DFT results

RhAg2Au8 in C2/m by r²SCAN => field gradient's asymmetry (Ag) 0.18
MoNi5Pt6 in Cmmm by r²SCAN => field gradient's asymmetry (Mo) 0.32
monoclinic CaVO₃ in C2/c by r2SCAN+U => field gradient's asymmetry (Ca) 0.63, field gradient's asymmetry (V) 0.68
monoclinic Pd₂PtAg₂Au₂ in C2/m by r²SCAN => field gradient's asymmetry (Pd) 0.32, field gradient Vzz (Pt) -4.70 ×10²¹ V/m², field gradient's asymmetry (Pt) 0.69
orthorhombic KHgSbTe₃ in Cmc2₁ by r2SCAN+rVV10 => field gradient's asymmetry (K) 0.24, field gradient Vzz (Hg) -11.9 ×10²¹ V/m², field gradient's asymmetry (Hg) 0.84
monoclinic TaPt₂Cu₂ in C2/m by r²SCAN => field gradient's asymmetry (Ta) 0.08, field gradient Vzz (Pt) -10.3 ×10²¹ V/m², field gradient's asymmetry (Pt) 0.26
tetragonal Ti₂CrNiIr₂Al₂ in P-4m2 by r²SCAN => field gradient's asymmetry (Ti) 0.14
tetragonal MgVPt₂ in P4/mmm by r²SCAN => field gradient's asymmetry (V) 0.10
orthorhombic Ba₃Au₃P₂ in Cmcm by r2SCAN+rVV10 => field gradient's asymmetry (P) 0.09
triclinic BaRuO₄F in P-1, 99Ru Mössbauer effect by r²SCAN => field gradient's asymmetry (Ru) 0.19
orthorhombic WPd₂Pt₃ in Cmmm by r²SCAN => field gradient's asymmetry (W) 0.51
orthorhombic MnIr₃ in Pmmm by r²SCAN => field gradient's asymmetry (Mn) 0.20
orthorhombic Ir₂In₂B in Immm by r²SCAN => field gradient's asymmetry (B) 0.15
monoclinic BaAu₂GeSe₂S₂ in C2 by r2SCAN+rVV10 => field gradient's asymmetry (Ge) 0.61
monoclinic MnAuTe₄ in P2/m by r2SCAN+rVV10 => field gradient's asymmetry (Mn) 0.16, field gradient Vzz (Au) 24.1 ×10²¹ V/m², field gradient's asymmetry (Au) 0.36
orthorhombic VMoCoPt in Pmmm by r²SCAN => field gradient's asymmetry (Co) 0.58, highest NQR line (Co) 1.79 MHz